Simulation summary

crystal & space group & system & functional & remark & result & experiment \\
\hline
Cu4 Si4 Zr3 & #71 & - & r2SCAN & - & atomic volume 14.9 Å³/atom & - \\
H1 Ni1 Si1 Zr1 & #187 & - & phonons alone in PBEsol, at 300 K & - & 300 K mean free path of conduction electrons 4.2 nm & - \\
Y2CI & P63/mmc & - & PBE & - & net transport spin polarization along the majority-spin direction 0.0 % & - \\
barium bromate (Ba(BrO$_{3}$)$_{2}$) & #8 & - & optB86b-vdW & - & mass density 3.82 g/cm^3 & - \\
Cs2Na3(CN2)2(N3) & Fmm2 & - & r2SCAN & - & static dielectric constant κ 8.8 & - \\
Ga2 Mn2 O7 & #227 & - & r2SCAN+U & - & DOS effective mass of electrons m$_{de}$ 0.24 m0; minimum interband spacing to the next-higher band over near-edge electron states 1.42 eV; electron effective mass in the lightest direction 0.39 m0; electron effective mass in the heaviest direction 0.39 m0; energy of the next band above the CBM at the same k-point, relative to the CBM 1.49 eV; valence-band DOS effective mass 4.94 m0 & - \\
La2RuOs3 & R-3m & - & PBEsol & - & net spin moment 0.00 μB per atom & - \\
Na2Au2Sn & R-3m & - & r2SCAN & - & mass density 9.04 g/cm^3; cohesive energy E$_{c}$ 2.74 eV atom⁻¹; electronic density of states at the Fermi level N(E$_{F}$) 0.285 per eV per atom & - \\
Ba1 K1 Nb1 O6 Zr1 & #216 & - & a learned potential, harmonic, on a structure that the potential relaxed and DFT didn't & - & MLIP-predicted lowest ω$_{opt}$(Γ) (< 0 if imaginary) 108 cm^-1; highest Γ-point phonon frequency without LO-TO splitting (machine-learning potential) 865 cm^-1; lowest phonon frequency at cell-doubling wavevectors from a machine-learning potential (negative if imaginary) 95 cm^-1; largest imaginary phonon frequency from a machine-learning potential (given as negative, 0 if none) 0 cm^-1; upper limit of the phonon spectrum predicted by an ML potential 865 cm^-1; first moment of the normalised phonon DOS from a machine-learned potential 305 cm^-1 & - \\
CsNi2In9 & P6/mmm & - & r2SCAN & - & net spin moment 0.00 μB per atom & - \\
Ga3Te4Cl & P21/m & - & HSE06 & - & calculated direct band gap 0.67 eV & - \\
cubic perovskite cesium germanium chloride & - & - & LDA & - & TD-DFT optical penetration depth δ$_{p}$ at λ = 30.4 nm 127.4 nm; TD-DFT optical penetration depth δ$_{p}$ at λ = 58.4 nm 13.8 nm; R(30.4 nm) from TDDFT 0.37 %; R(58.4 nm) from TDDFT 8.7 %; α⁻¹(30.4 nm)/α⁻¹(58.4 nm) 9.2 & - \\
Ge1 Li4 Rh1 & #71 & - & r2SCAN & - & mass density 4.12 g/cm^3; energy relative to competing phases 2 meV per atom; electronic density of states at the Fermi level N(E$_{F}$) 0.31 per eV per atom & - \\
Ag1 Cs1 Pt1 & #187 & - & HSE06 & - & calculated direct band gap 0.79 eV & - \\
Ba2 F3 Nb1 O2 & #119 & wavelength: 633, thickness: 10 & r2SCAN+rVV10, from the optical spectrum & - & ħω_p (Drude) 2.20 eV & - \\
Nb3 Te2 & #139 & - & r2SCAN & - & net transport spin polarization along the majority-spin direction 0.0 %; ħω_p,max − ħω_p,min 3.39 eV & - \\
Bi1 Br4 I1 Tl2 & #62 & - & r2SCAN+rVV10 & - & mass density 6.72 g/cm^3; energy relative to competing phases 2 meV per atom; cohesive energy E$_{c}$ 2.69 eV atom⁻¹ & - \\
Bi2 Hf3 Re1 Zr3 & #38 & - & r2SCAN & - & E$_{f}$ -0.31 eV atom⁻¹ & - \\
YSeBr & Pmmn & - & r2SCAN+D4 & - & frequency of the softest optical mode at the Brillouin-zone center 51 cm^-1; wavenumber of the highest vibrational mode at the Brillouin zone center with TO–LO splitting 263 cm^-1 & - \\
I4 Pb1 Sn1 & #156 & - & rev-vdW-DF2 & - & E$_{f}$ -0.53 eV atom⁻¹ & - \\
sodium orthoniobate (Na$_{3}$NbO$_{4}$) & #5 & - & r2SCAN & - & mass density 3.91 g/cm^3; cohesive energy E$_{c}$ 5.00 eV atom⁻¹ & Na3NbO4 (cubic): density = 3.83 g/cm³ \\
Ba2 Hg1 & #139 & - & linear response in PBEsol & - & electron-phonon coupling constant λ 0.45 & - \\
tetragonal potassium azide & - & - & r2SCAN, of the electrons alone, at long wavelengths & - & refr. index 1.575; optical anisotropy Δn 0.222 & size of the birefringence = 0.14 (at 589 nm, approximate value) \\
VSbO4 & I41/amd & - & r2SCAN+rVV10 & - & net spin moment 0.00 μB per atom & - \\
In1 Li2 Sc1 & #225 & - & r2SCAN+rVV10 & - & mass density 4.05 g/cm^3; energy relative to competing phases 18 meV per atom; cohesive energy E$_{c}$ 2.84 eV atom⁻¹; electronic density of states at the Fermi level N(E$_{F}$) 0.24 per eV per atom & - \\
As2 Ba1 Ga2 & #14 & - & r2SCAN & - & E$_{f}$ -0.81 eV atom⁻¹ & - \\
Cs2RbYF6 & P-1 & - & r2SCAN & - & net spin moment 0.00 μB per atom & - \\
Bi1 Cl2 F2 Rb1 & #11 & - & r2SCAN+rVV10 & - & net spin moment 0.00 μB per atom & - \\
Ge1 Ni1 Pt2 & #69 & - & r2SCAN & - & net spin moment 0.00 μB per atom & - \\
Br2 In1 Tl1 & #225 & - & r2SCAN+rVV10 & - & min. optical phonon freq. 27 cm^-1; wavenumber of the highest vibrational mode at the Brillouin zone center with TO–LO splitting 117 cm^-1 & - \\
Cl5 Cu1 Li4 & #15 & - & HSE06 & - & calculated direct band gap 3.53 eV & - \\
Ba2 O6 Te1 Zn1 & #12 & - & r2SCAN & without LO-TO splitting & highest phonon wavenumber at q = 0 (without LO–TO splitting) 734 cm^-1 & - \\